DFT results

## MoAsP [Pmc2_1, no. 26], superlattice with a 1 + 1 repeat
PBEsol results
formation energy: -0.42 eV/atom

## NbWIr6 [P-3m1, no. 164], superlattice with a 2 + 2 repeat
PBEsol results
formation energy: -0.50 eV/atom

## ordered MgCd2Al0.5Ga0.5 [Amm2, no. 38], superlattice with a 1 + 1 repeat
r2SCAN results
remark: doubtful: it includes the strain energy of another functional's geometry
formation energy: 0.01 eV/atom

## CrCo2In [Fm-3m]
BEEF-vdW results
formation energy: 0.22 eV/atom

## YScAu2Cd2 [P4/mmm, no. 123], superlattice with a 3 + 3 repeat
r2SCAN results
formation energy: -0.57 eV/atom

## CdTiAlGa [Pmm2], 2 + 2 superlattice
r2SCAN results
formation energy: -0.25 eV/atom

## Mo2AlN [P-6m2, no. 187]
PET-MAD-S 1.6 (machine-learned potential) results
formation energy: -0.39 eV/atom

## NbMoW6 [Pmmn, no. 59], superlattice with a 2 + 2 repeat
r2SCAN+rVV10+SOC results
remark: doubtful: it includes the strain energy of another functional's geometry
formation energy: -0.02 eV/atom